Computed values

| crystal | symmetry | functional | remark | result |
|---|---|---|---|---|
| Y-Pd compound YPd | Pm-3m | WC | doubtful: it includes the strain energy of another functional's geometry | energy relative to the Cmcm structure 33.21 meV/atom |
| Ti7Mo6 | R-3m | MACE-MPA-0 (machine-learned potential) | - | volume 16.9 Å³ per atom |